Compound & Symmetry & System & Theory & Remark & Substitution energy [eV] \\
\hline
monoclinic palladium platinum nickel germanide (Pd3Pt2NiGe3) & Pm, No. 6 & Pt-site Si (Si_Pt) (4-fold site), 1 of 8 replaced & MACE-MPA-0 (machine-learned potential) & - & 1.78 \\
monoclinic Pd5Au6 intermetallic & C2/m, No. 12 & Pd-site Pt (Pt_Pd) (next to 6 Au and 6 Pd), 1 of 15 replaced & HSE & - & 0.21 \\
CsSbF4 & C2 & Cl substituting for F (1-fold site), 1 in 16 & r2SCAN+D3(BJ) & - & 1.99 \\
YVO3 & Pnma & Cl substituting for O (5-fold site), 1 in 24 & r2SCAN+rVV10 & doubtful: it includes the strain energy of another functional's geometry & 4.04 \\
Ag9Cu3Sn4 & Pm & Ge substituting for Sn (site 4 of 4), 1 in 8 & SCAN+rVV10 & doubtful: it includes the strain energy of another functional's geometry & 0.31 \\
triclinic cesium manganese tin telluride (Cs2MnSnTe4) & P-1, No. 2 & Mn-site Bi (Bi_Mn), 1 of 4 replaced & PET-OMat-S (machine-learned potential) & - & 0.62 \\
rhombohedral GeTe & - & Ge-site Na (Na_Ge), 1 of 16 replaced & GGA-PBEsol & doubtful & -0.95 \\
hexagonal MgLaSn intermetallic & P6_3/mmc, No. 194 & Sn-site Bi (Bi_Sn), 1 of 12 replaced & SG4 & doubtful: it includes the strain energy of another functional's geometry & 0.07 \\